Simulation summary

Al4GeO4 in Cmc21
functional: HSE06
density: 2.893 g/cm³
avg. NN distance rNN: 1.858 angstrom
cell length a: 6.206 angstrom
unit-cell parameter b: 9.054 angstrom
lattice parameter c: 9.993 angstrom
mean bond length between the Ge site and its 4 nearest neighbours: 2.356 angstrom

CuIn4ScO8 in F-43m
functional: r2SCAN
density: 6.254 g/cm³
avg. NN distance rNN: 2.098 angstrom
cell length a: 9.041 angstrom
mean bond length between the Sc site and its 4 nearest neighbours: 2.056 angstrom

Cu4RhMo in F-43m
functional: r2SCAN
density: 10.13 g/cm³
avg. NN distance rNN: 2.493 angstrom
cell length a: 6.672 angstrom
mean bond length between the Mo site and its 16 nearest neighbours: 2.797 angstrom

Hf5MoC4N2 in C2/m
functional: r2SCAN
density: 12.50 g/cm³
avg. NN distance rNN: 2.244 angstrom
cell length a: 16.62 angstrom
unit-cell parameter b: 3.226 angstrom
lattice parameter c: 5.593 angstrom
conventional unit-cell parameter β: 109.5 °